* zinc-blende GaAs (F-43m), N on As's site next to Si on Ga's site, charge -1, Cs symmetry, atom: the defect's Si, with 1 N, 1 Ga and 2 As as neighbours: r²SCAN ω_E (stiffest axis, all other atoms clamped) 473 cm^-1, ν̃_E (intermediate-stiffness axis, all other atoms fixed) 290 cm^-1, Einstein-oscillator wavenumber ν̃_E for one atom vibrating along its axis of smallest force constant in an otherwise rigid lattice 272 cm^-1
* 4H-SiC, P–Mg complex (P_C–Mg_Si), 4H polytype, charge +2, C3v symmetry, atom: the defect's Mg, with 4 C and 1 P as neighbours: r²SCAN (remark: the ground state's spin is unsure) ω_E (stiffest axis, all other atoms clamped) 381 cm^-1, ν̃_E (intermediate-stiffness axis, all other atoms fixed) 379 cm^-1, Einstein-oscillator wavenumber ν̃_E for one atom vibrating along its axis of smallest force constant in an otherwise rigid lattice 369 cm^-1
* wurtzite AlN (P63mc), Si on Al's site next to Zn on Al's site, charge +1, C1 symmetry, atom: the defect's Si, with 4 N as neighbours: HSE06 at r²SCAN's lattice ω_E (stiffest axis, all other atoms clamped) 582 cm^-1
* m-HfO2, Cu–Si complex (Cu_i–Si_Hf), charge 0, C1 symmetry, atom: the defect's Si, with 3 O and 1 Cu as neighbours: r²SCAN ω_E (stiffest axis, all other atoms clamped) 644 cm^-1, ν̃_E (intermediate-stiffness axis, all other atoms fixed) 560 cm^-1, Einstein-oscillator wavenumber ν̃_E for one atom vibrating along its axis of smallest force constant in an otherwise rigid lattice 528 cm^-1